DFT results

amorphous InGaZnO4 with 6.9 OH per nm², band of the antisymmetric deformation of CH3 bonded to C (2 modes per cell) at the reacting site after the step O-H* + ZnEt2 → O-ZnEt* + C2H6, 1.2 nm² cell by r2SCAN+rVV10 (remark: such values missed their lab check in r2SCAN+rVV10; one small patch, and a learned potential made the glass; noisy force constants; the product may have lower forms) -> lowest harmonic frequency in the band 1479 cm^-1, ν̃_harm of the band's highest-wavenumber component 1491 cm^-1
otherwise H-saturated Si(110) surface, band of the bend of SiH bonded to three Si (4 modes per cell) beside the reacting site before the step SiH2Cl2(g) → SiHCl2* + H* (at two bonded surface atoms (bare Si and bare Si)), cell area 1.3 nm² by r2SCAN+rVV10 -> lowest harmonic frequency in the band 606 cm^-1, ν̃_harm of the band's highest-wavenumber component 650 cm^-1
α-cristobalite SiO2(101) slab bearing 4.9 single silanols (≡Si-OH) per square nanometer of surface, band of the Si-O stretch of OH bonded to Si (mixed with the motion of the slab's own bonds; 4 modes per cell) at the reacting site after the step B-O-H* + HfCl4 → B-O-HfCl3* + HCl (earlier: BCl3 binds at O-H and loses Cl as HCl, then H2O replaces the grafted group's Cl with OH, releasing HCl (twice)), cell area 1.6 nm² by r2SCAN+rVV10 (remark: such values missed their lab check in r2SCAN+rVV10; the product may have lower forms) -> lowest harmonic frequency in the band 943 cm^-1, ν̃_harm of the band's highest-wavenumber component 971 cm^-1
β-Si3N4(0001) with 6.0 NH2 and 6.0 NH per nm², band of the symmetric C-H stretch of CH3 bonded to C (6 modes per cell) at the reacting site after the step N-H* + Mo(NtBu)2(NMe2)2 → N-Mo(NtBu)2(NMe2)* + HNMe2, 1.5 nm² cell by r2SCAN+rVV10 (remark: such values missed their lab check in r2SCAN+rVV10; the product may have lower forms) -> lowest harmonic frequency in the band 3005 cm^-1, ν̃_harm of the band's highest-wavenumber component 3015 cm^-1